Computed values

- SrCdGa$_{4}$O$_{8}$ in Imm2, No. 44: DFT-r2SCAN hole mass (along a) 1.8 m_e, hole mass (along b) 5.7 m_e, hole mass (along c) 18 m_e
- KCu$_{2}$H$_{3}$S$_{2}$O$_{10}$ in C2/m, No. 12: DFT-r2SCAN hole mass (along b) 5.3 m_e, hole mass (at 8° from a) 6.3 m_e
- Tutton salt K$_{2}$Zn(SeO$_{4}$)$_{2}$·6H$_{2}$O: DFT-r2SCAN hole mass (at 9° from a) 4.8 m_e, hole mass (at 9° from the normal to the ab plane) 11 m_e, hole mass (along b) 27 m_e
- Tl$_{2}$HgF$_{8}$ in C2/m, No. 12: DFT-r2SCAN hole mass (at 3° from the normal to the bc plane) 1.7 m_e, hole mass (along b) 3.0 m_e, hole mass (at 3° from c) 8.6 m_e
- CsCa(NO$_{2}$)$_{3}$ in R3, No. 146: DFT-r2SCAN hole mass (in the ab plane) 13 m_e, hole mass (along c) 4.5 m_e
- CrZnTlF6 in P312, trigonal: r2SCAN+U hole mass (in the ab plane) 4.7 m_e, hole mass (along c) 2.6 m_e
- LiSrAgGeS4 in I-4: DFT-r2SCAN hole mass (in the ab plane) 0.67 m_e, hole mass (along c) 1.3 m_e
- LaPrCu$_{2}$O$_{2}$S$_{2}$ in P4mm, No. 99: DFT-r2SCAN hole mass (in the ab plane) 0.91 m_e, hole mass (along c) 5.3 m_e
- Na$_{2}$Mg(SeO$_{4}$)$_{2}$·2H$_{2}$O in P$\bar{1}$, No. 2: DFT-r2SCAN hole mass (at 15° from [10−1]) 4.0 m_e, hole mass (at 19° from b) 9.1 m_e, hole mass (at 4° from [111]) 13 m_e
- rubidium tetrabromoaurate in P2$_{1}$/c, No. 14: r2SCAN+rVV10 hole mass (along b) 4.1 m_e, hole mass (at 8° from c) 5.0 m_e, hole mass (at 8° from the normal to the bc plane) 5.9 m_e
- Li$_{2}$Ag$_{2}$ZnF$_{6}$ in C2/m, No. 12: DFT-r2SCAN hole mass (at 4° from [101]) 1.5 m_e, hole mass (along b) 10 m_e, hole mass (at 14° from [10−1]) 49 m_e
- Sr$_{2}$SnSe$_{4}$ in P2$_{1}$/m, No. 11: r2SCAN+rVV10 hole mass (along b) 0.24 m_e, hole mass (at 4° from the normal to the bc plane) 2.1 m_e, hole mass (at 4° from c) 2.9 m_e
- Rb4NaCuO2Se in P4/mmm: r2SCAN+rVV10 hole mass (in the ab plane) 3.0 m_e
- V$_{2}$O$_{3}$F in Cmcm, No. 63: r2SCAN+U hole mass (along b) 1.5 m_e, hole mass (along a) 2.5 m_e, hole mass (along c) 7.4 m_e
- C$_{2}$H$_{7}$Cl$_{2}$MnNO$_{2}$ in C2/c, No. 15: r2SCAN+U+rVV10 hole mass (along b) 7.8 m_e
- BiCrS3 in P21/m: r2SCAN+rVV10 hole mass (along [10−1]) 0.62 m_e, hole mass (along b) 1.3 m_e, hole mass (at 18° from [101]) 1.8 m_e